Calculated properties

Crystal & Space group & Case & Method & Remark & Highest zone-center phonon frequency [cm-1] \\
\hline
chalcopyrite AgTlSe$_{2}$ & - & under biaxial strain of -0.75% in the (100) plane & DFT (PBEsol) & without LO-TO splitting & 178 \\
ordered PtTe$_{0.25}$S$_{0.75}$ & Pm, #6 & - & r2SCAN+rVV10 & without LO-TO splitting & 339 \\
GaAl3N2P2 & P3m1 & +4.5% biaxial strain in the (0001) plane & DFT (PBEsol) & without LO-TO splitting & 673 \\
HfTi$_{2}$Fe & Immm, #71 & - & r2SCAN meta-GGA & without LO-TO splitting & 259 \\
CuCo$_{2}$Al$_{3}$ & P4/mmm, #123 & - & PET-OMat-S (machine-learned potential) & without LO-TO splitting & 360 \\
thallium hexafluorophosphate & R$\bar{3}$, #148 & lattice parameters set to TlAsF$_{6}$ values & r2SCAN meta-GGA & without LO-TO splitting & 793 \\
NaLuAs$_{2}$O$_{6}$ & R3, #146 & - & DFT (PBEsol) & without LO-TO splitting & 751 \\
MgAl$_{2}$Se$_{4}$ & P$\bar{4}$2m, #111 & - & r2SCAN meta-GGA & without LO-TO splitting & 419 \\
LaMo2Sn2C & P4/mmm & - & PET-OMAD-S (machine-learned potential) & without LO-TO splitting & 505 \\
Cd$_{4}$SnSSe$_{4}$ & R3m, #160 & lattice parameters set to Pb$_{4}$SnSSe$_{4}$ values & DFT (PBEsol) & without LO-TO splitting & 200 \\
strontium hexafluoroplumbate & R$\bar{3}$m, #166 & lattice parameters set to SrGeF$_{6}$ values & PBEsol+U & without LO-TO splitting & 643 \\
Mg3AgZn2 & P4/mmm & - & PET-MAD-S 1.6 (machine-learned potential) & without LO-TO splitting & 253 \\